Crystal  Functional  Remark  Result
one Mn adatom at the triangular-microfaceted B step of the Rh(111) surface  r²SCAN+rVV10  this method missed its lab check on barriers; the slab's magnetism may be an artefact  upper-terrace diffusion barrier (hopping) 0.119 eV; hopping activation energy along the base of the step 0.339 eV; activation energy for hopping down over the step edge, starting at the upper edge 0.628 eV; step-edge (Ehrlich–Schwoebel) barrier for interlayer hopping, descent saddle minus terrace saddle 0.607 eV; step-descent barrier by exchange, from the upper step edge 0.541 eV; ESB for descent by exchange (descent transition state relative to terrace transition state) 0.520 eV
one Ni adatom at the triangular-microfaceted B step of the Pd(111) surface  PBEsol  the same calculation in r2SCAN+rVV10 missed its lab check on barriers  upper-terrace diffusion barrier (hopping) 0.147 eV; hopping activation energy along the base of the step 0.394 eV; activation energy for hopping down over the step edge, starting at the upper edge 0.737 eV; step-edge (Ehrlich–Schwoebel) barrier for interlayer hopping, descent saddle minus terrace saddle 0.605 eV; step-descent barrier by exchange, from the upper step edge 0.239 eV; ESB for descent by exchange (descent transition state relative to terrace transition state) 0.107 eV
a single Ni adatom at a B step (with a triangular microfacet) of Hf(0001)  RPBE  the same calculation in r2SCAN+rVV10 missed its lab check on barriers  upper-terrace diffusion barrier (hopping) 0.214 eV; step-descent barrier by exchange, from the upper step edge 0.692 eV; ESB for descent by exchange (descent transition state relative to terrace transition state) 0.427 eV
a single Mn adatom at a close-packed step of Ir(100)  RPBE  the same calculation in r2SCAN+rVV10 missed its lab check on barriers  upper-terrace diffusion barrier (hopping) 0.686 eV; hopping activation energy along the base of the step 0.538 eV; activation energy for hopping down over the step edge, starting at the upper edge 0.971 eV; step-edge (Ehrlich–Schwoebel) barrier for interlayer hopping, descent saddle minus terrace saddle 0.320 eV
one Nb adatom at the triangular-microfaceted B step of the Ru(0001) surface  RPBE  the same calculation in r2SCAN+rVV10 missed its lab check on barriers  upper-terrace diffusion barrier (hopping) 0.466 eV; hopping activation energy along the base of the step 0.502 eV; activation energy for hopping down over the step edge, starting at the upper edge 0.885 eV; step-edge (Ehrlich–Schwoebel) barrier for interlayer hopping, descent saddle minus terrace saddle 0.624 eV; step-descent barrier by exchange, from the upper step edge 0.482 eV; ESB for descent by exchange (descent transition state relative to terrace transition state) 0.222 eV
isolated Sn adatom at the A step of stepped Pt(111) (square microfacet)  RPBE  the same calculation in r2SCAN+rVV10 missed its lab check on barriers  upper-terrace diffusion barrier (hopping) 0.171 eV; hopping activation energy along the base of the step 0.414 eV; activation energy for hopping down over the step edge, starting at the upper edge 0.308 eV; step-edge (Ehrlich–Schwoebel) barrier for interlayer hopping, descent saddle minus terrace saddle 0.159 eV; step-descent barrier by exchange, from the upper step edge 0.528 eV; ESB for descent by exchange (descent transition state relative to terrace transition state) 0.379 eV
Ni self-adatom at a close-packed step on Ni(100)  r²SCAN+rVV10  this method missed its lab check on barriers  upper-terrace diffusion barrier (hopping) 0.741 eV; hopping activation energy along the base of the step 0.515 eV; activation energy for hopping down over the step edge, starting at the upper edge 1.211 eV; step-edge (Ehrlich–Schwoebel) barrier for interlayer hopping, descent saddle minus terrace saddle 0.570 eV; step-descent barrier by exchange, from the upper step edge 0.884 eV; ESB for descent by exchange (descent transition state relative to terrace transition state) 0.242 eV
a single Ir adatom at an A step (with a square microfacet) of fcc Co(111)  RPBE  the same calculation in r2SCAN+rVV10 missed its lab check on barriers  upper-terrace diffusion barrier (hopping) 0.111 eV; hopping activation energy along the base of the step 0.416 eV; activation energy for hopping down over the step edge, starting at the upper edge 0.985 eV; step-edge (Ehrlich–Schwoebel) barrier for interlayer hopping, descent saddle minus terrace saddle 0.861 eV; step-descent barrier by exchange, from the upper step edge 0.022 eV; ESB for descent by exchange (descent transition state relative to terrace transition state) -0.102 eV
a single Bi adatom at an A step (with a square microfacet) of Re(0001)  PBEsol  the same calculation in r2SCAN+rVV10 missed its lab check on barriers  upper-terrace diffusion barrier (hopping) 0.070 eV; hopping activation energy along the base of the step 0.717 eV; activation energy for hopping down over the step edge, starting at the upper edge 0.336 eV; step-edge (Ehrlich–Schwoebel) barrier for interlayer hopping, descent saddle minus terrace saddle 0.363 eV
a single Al adatom at a close-packed step of Ag(100)  r²SCAN+rVV10  this method missed its lab check on barriers  upper-terrace diffusion barrier (hopping) 0.631 eV; hopping activation energy along the base of the step 0.419 eV; activation energy for hopping down over the step edge, starting at the upper edge 0.804 eV; step-edge (Ehrlich–Schwoebel) barrier for interlayer hopping, descent saddle minus terrace saddle 0.256 eV; step-descent barrier by exchange, from the upper step edge 0.263 eV; ESB for descent by exchange (descent transition state relative to terrace transition state) -0.284 eV
a single Sb adatom at a close-packed step of Au(100)  r²SCAN+rVV10  this method missed its lab check on barriers  upper-terrace diffusion barrier (hopping) 0.916 eV; hopping activation energy along the base of the step 0.457 eV; activation energy for hopping down over the step edge, starting at the upper edge 1.159 eV; step-edge (Ehrlich–Schwoebel) barrier for interlayer hopping, descent saddle minus terrace saddle 0.177 eV; step-descent barrier by exchange, from the upper step edge 0.956 eV; ESB for descent by exchange (descent transition state relative to terrace transition state) -0.026 eV